| Formula | Space group | System | Theory | Remark | Result |
|---|---|---|---|---|---|
| Co2PtNiAlSi | I212121 | -1.5% biaxial strain in the (100) plane, other dimensions held | DFT-PBEsol | - | DOS within ~0.4 eV of E_F 0.951 states/eV per atom; energy difference ΔE with respect to the unstrained lattice 7.671 meV/atom; mean in-plane stress σ_∥ (positive = tensile) -6.498 GPa |
| Hf2Ge (hafnium germanide) | I4/mcm, No. 140 | - | DFT-HSE06 | - | DOS within ~0.4 eV of E_F 0.328 states/eV per atom |
| Ba2IrNiO6 (barium iridium nickel oxide) | Fm-3m, No. 225 | - | DFT-PBEsol | - | DOS within ~0.4 eV of E_F 0.465 states/eV per atom; spin polarisation in the vicinity of the Fermi level 8.29 %; G_Hill 70.54 GPa; E_Hill 182.9 GPa; C11 219.7 GPa; C12 114.5 GPa |
| Nb4Si3GeTe4 | I-42m, No. 121 | - | rVV10 | - | DOS within ~0.4 eV of E_F 0.501 states/eV per atom; G_Hill 29.19 GPa; E_Hill 74.48 GPa; C11 185.6 GPa; C12 22.10 GPa; C13 24.69 GPa |
| LaTa2Ru3 intermetallic | P4/mmm, No. 123 | - | DFT-PBEsol | - | DOS within ~0.4 eV of E_F 0.612 states/eV per atom; highest Gamma-point phonon wavenumber of the calculated cell 219.3 cm-1 |
| TiRh2Si (titanium rhodium silicide) | Fmmm, No. 69 | - | DFT-PBEsol | doubtful: it relaxed to a cell whose proportions differ from the given one's by over 8% | DOS within ~0.4 eV of E_F 0.546 states/eV per atom |
| Sn3WS3Se5 | P3m1, No. 156 | - | r2SCAN+rVV10 | - | DOS within ~0.4 eV of E_F 0.199 states/eV per atom |
| SrInO3 (strontium indium oxide) | Pm-3m, No. 221 | - | DFT-r2SCAN | - | DOS within ~0.4 eV of E_F 0.724 states/eV per atom; highest Gamma-point phonon wavenumber of the calculated cell 714.9 cm-1 |
| C16 NiZr2 | - | - | vdW-DF3-opt2 | - | DOS within ~0.4 eV of E_F 1.117 states/eV per atom |
| Y6Cd2AlIn3 intermetallic | I4mm, No. 107 | - | r2SCAN+SOC | - | DOS within ~0.4 eV of E_F 0.579 states/eV per atom |
| BaCaAu2Zn2 | C2/m | - | DFT-HSE06 | - | DOS within ~0.4 eV of E_F 0.508 states/eV per atom |
| Hf3VSi2 (hafnium vanadium silicide) | Cmmm, No. 65 | - | r2SCAN+rVV10 | doubtful: the average over energy may be far from the value at the Fermi level itself, and can even change the other way | DOS within ~0.4 eV of E_F 0.635 states/eV per atom |
| SnPb5S5Te | P3m1, No. 156 | -3% biaxial strain in the (11-20) plane, other dimensions held | rVV10 | - | DOS within ~0.4 eV of E_F 0.089 states/eV per atom |
| GaAlAu4Mg2Ca2 | C222, No. 21 | - | DFT-r2SCAN | - | DOS within ~0.4 eV of E_F 0.437 states/eV per atom; highest Gamma-point phonon wavenumber of the calculated cell 319.1 cm-1; ΔE_mix vs. I-4m2 CaMgAu2Al and I-4m2 CaMgAu2Ga -0.618 meV/atom |
| AlGaTe2 (aluminum gallium telluride) | P4/mmm, No. 123 | - | DFT-PBEsol | - | DOS within ~0.4 eV of E_F 0.357 states/eV per atom; highest Gamma-point phonon wavenumber of the calculated cell 169.9 cm-1 |
| Zr2CuPdAl2 intermetallic | C2/m, No. 12 | - | AM05 | doubtful: a missing or small moment may come from starting with too little spin, or none | DOS within ~0.4 eV of E_F 0.992 states/eV per atom; maximum site-projected spin moment 0.000 μB |
| CrNi5 intermetallic | Cmmm, No. 65 | - | LDA+SOC | - | DOS within ~0.4 eV of E_F 1.526 states/eV per atom; maximum site-projected spin moment 0.732 μB; magnitude of the largest atomic orbital magnetic moment 0.007 μB |
| SrCo3Ga2 intermetallic | P6/mmm, No. 191 | - | DFT-HSE06 | - | DOS within ~0.4 eV of E_F 0.267 states/eV per atom; spin polarisation in the vicinity of the Fermi level 50.98 %; maximum site-projected spin moment 1.879 μB |
| HfZrTaN3 (hafnium zirconium tantalum nitride) | C2/c, No. 15 | - | vdW-DF3-opt2 | - | DOS within ~0.4 eV of E_F 0.357 states/eV per atom |
| Hf3TiTa4Ge4 (hafnium titanium tantalum germanide) | I4mm, No. 107 | - | DFT-PBEsol | - | DOS within ~0.4 eV of E_F 0.438 states/eV per atom; highest Gamma-point phonon wavenumber of the calculated cell 253.6 cm-1; ΔE_mix vs. P4/nmm HfTaGe and P4/nmm TiTaGe 8.318 meV/atom |
| CdSnSe2 (cadmium tin selenide) | C2/m, No. 12 | - | DFT-PBEsol | - | DOS within ~0.4 eV of E_F 0.186 states/eV per atom |
| SrTaP2O8 | C2/m | - | DFT-r2SCAN | - | DOS within ~0.4 eV of E_F 0.316 states/eV per atom |
| HfZnGa2 intermetallic | C2/m, No. 12 | - | DFT-HSE06 | - | DOS within ~0.4 eV of E_F 0.230 states/eV per atom |
| Ti3RuRh2 intermetallic | P4/mmm, No. 123 | - | vdW-DF-C09 | - | DOS within ~0.4 eV of E_F 1.111 states/eV per atom |